DFT results

With r²SCAN+rVV10 with HSE06 band edges, we obtain for W replacing Mg (WMg) in ordered Mg0.75Cd0.25Te [No. 215] (ordered compound, μi set to the pure elements) (remark: not checked against measurements) a formation energy with the Fermi level at midgap of 5.52 eV and an equilibrium charge state for a mid-gap Fermi level of 1 e. Calculations on P on S's site in stibnite Sb2S3 [Pnma] (on the 4c site with 3 Sb neighbours at a mean 2.72 Å, with the pure elements as reservoirs) with r²SCAN+rVV10 with HSE06 band edges (remark: not checked against measurements) yield a formation energy with the Fermi level at midgap of 1.22 eV and an equilibrium charge state for a mid-gap Fermi level of -1 e. With HSE06, we obtain for Pt in an interstitial position (Pt_i) in MgAl2O4 spinel (each chemical potential set to the energy per atom of the pure element) (remark: a lower state may be missing; a hybrid suits this metal reservoir poorly; not checked against measurements) a formation energy with the Fermi level at midgap of 8.07 eV, an equilibrium charge state for a mid-gap Fermi level of 0.00 e, a formation energy in the +2 charge state with the Fermi level at the valence band maximum of 1.56 eV, a formation energy in the +1 charge state with the Fermi level at the valence band maximum of 4.63 eV and a formation energy in the 0 charge state with the Fermi level at the valence band maximum of 8.07 eV. With r²SCAN+rVV10 with HSE06 band edges, we obtain for Se replacing Te (SeTe) in Bi3SbTe6 [No. 166] (ordered compound, not a random alloy, Wyckoff site 3a, 6 × Bi at d_avg = 3.26 Å, Δμi = 0 for every element i (relative to the pure element)) (remark: not checked against measurements) a formation energy with the Fermi level at midgap of -0.27 eV and an equilibrium charge state for a mid-gap Fermi level of 0.00 e. With HSE06, we obtain for Ta on C's site in Si2CN4 [Aea2] (with the pure elements as reservoirs) (remark: a hybrid suits this metal reservoir poorly; not checked against measurements) a formation energy with the Fermi level at midgap of 1.42 eV, an equilibrium charge state for a mid-gap Fermi level of 1 e, a formation energy in the +2 charge state with the Fermi level at the valence band maximum of -2.06 eV, a formation energy in the +1 charge state with the Fermi level at the valence band maximum of -1.48 eV, a formation energy in the -1 charge state with the Fermi level at the valence band maximum of 4.97 eV and a formation energy in the -3 charge state with the Fermi level at the valence band maximum of 13.75 eV. Calculations on Ar in an interstitial position (Ar_i) in ordered Ga0.5Al0.5Sb [No. 115] (ordered compound, μi set to the pure elements) with HSE06 (remark: a lower state may be missing; not checked against measurements) yield a formation energy with the Fermi level at midgap of 3.37 eV, an equilibrium charge state for a mid-gap Fermi level of 0.00 e and a formation energy in the 0 charge state with the Fermi level at the valence band maximum of 3.37 eV. Calculations on La replacing Zn (LaZn) in ordered Mg0.5Zn0.5O [No. 26] (ordered compound, μi set to the pure elements) with HSE06 (remark: a hybrid suits this metal reservoir poorly; not checked against measurements) yield a formation energy with the Fermi level at midgap of -3.68 eV, an equilibrium charge state for a mid-gap Fermi level of 1 e and a formation energy in the +1 charge state with the Fermi level at the valence band maximum of -5.62 eV. With r²SCAN+rVV10 with HSE06 band edges, we obtain for Ir on Zn's site in ZnTe [F-43m] (with the pure elements as reservoirs) (remark: not checked against measurements) a formation energy with the Fermi level at midgap of 2.96 eV and an equilibrium charge state for a mid-gap Fermi level of 0.00 e.